DFT results

- CaMgSn (No. 62), electrons: r2SCAN + SOC (remark: The undoped crystal's own electrons and holes change the coefficient by 10 μV/K or more up to 10²⁰ per cm³ at 300 K, up to 10²⁰ at 600 K and up to 10²⁰ at 900 K, and the second set's often at heavier doping and lower temperature too. Those values hang on the overlap, and on giving electrons and holes the same relaxation time. r2SCAN can close a real gap. HSE06 gives these bands no gap) S (900 K, doping 1e+18 cm⁻³) -40 uV/K, S (900 K, doping 1e+19 cm⁻³) -44 uV/K, S (900 K, doping 1e+20 cm⁻³) -82 uV/K, S (900 K, doping 1e+21 cm⁻³) -113 uV/K
- BiInO4 (P2/c), holes: r2SCAN + SOC (remark: The undoped crystal's own electrons and holes change the coefficient by 10 μV/K or more up to 10¹⁹ per cm³ at 300 K, up to 10²⁰ at 600 K and up to 10²¹ at 900 K, and the second set's often at heavier doping and lower temperature too. Those values, of which some even have their sign reversed, hang on the gap, and on giving electrons and holes the same relaxation time. r2SCAN usually makes a gap too narrow. HSE06 gives these bands a gap of 1.16 eV) S (900 K, doping 1e+18 cm⁻³) -130 uV/K, S (900 K, doping 1e+19 cm⁻³) -131 uV/K, S (900 K, doping 1e+20 cm⁻³) -49 uV/K, S (900 K, doping 1e+21 cm⁻³) 266 uV/K
- BaH2SiP4O14 (No. 2), holes: HSE06 + SOC (remark: The holes are so heavy that they may hop rather than move in bands, which the calculation assumes) S (900 K, doping 1e+18 cm⁻³) 834 uV/K, S (900 K, doping 1e+19 cm⁻³) 635 uV/K, S (900 K, doping 1e+20 cm⁻³) 437 uV/K, S (900 K, doping 1e+21 cm⁻³) 238 uV/K
- Ba3Sr2Si2N6 (No. 15), electrons: HSE06 + SOC S (900 K, doping 1e+18 cm⁻³) -550 uV/K, S (900 K, doping 1e+19 cm⁻³) -353 uV/K, S (900 K, doping 1e+20 cm⁻³) -168 uV/K, S (900 K, doping 1e+21 cm⁻³) -62 uV/K
- KCaCl3 (Pm-3m), holes: r2SCAN + SOC S (900 K, doping 1e+18 cm⁻³) 837 uV/K, S (900 K, doping 1e+19 cm⁻³) 639 uV/K, S (900 K, doping 1e+20 cm⁻³) 441 uV/K, S (900 K, doping 1e+21 cm⁻³) 243 uV/K
- Sr6TeSe2S3 (No. 12), holes: HSE06 + SOC S (900 K, doping 1e+18 cm⁻³) 615 uV/K, S (900 K, doping 1e+19 cm⁻³) 417 uV/K, S (900 K, doping 1e+20 cm⁻³) 226 uV/K, S (900 K, doping 1e+21 cm⁻³) 68 uV/K
- Hf3SiO8 (No. 121), electrons: HSE06 + SOC S (900 K, doping 1e+18 cm⁻³) -812 uV/K, S (900 K, doping 1e+19 cm⁻³) -614 uV/K, S (900 K, doping 1e+20 cm⁻³) -416 uV/K, S (900 K, doping 1e+21 cm⁻³) -225 uV/K
- TlPO3 (No. 14), electrons: r2SCAN + SOC S (900 K, doping 1e+18 cm⁻³) -623 uV/K, S (900 K, doping 1e+19 cm⁻³) -425 uV/K, S (900 K, doping 1e+20 cm⁻³) -230 uV/K, S (900 K, doping 1e+21 cm⁻³) -72 uV/K